First-principles data

HfZr₂N (11-20) surface in R-3m, d_slab = 4.8 Å / HSE06 hybrid DFT / workfunction: 3.23 eV
Zn₃Mo₂O₉ in P2₁/m, Bi-for-Zn substitution (site 2 of 3), on 1 of 6 sublattice sites / r²SCAN+D3(BJ) / energy of substitution: 2.78 eV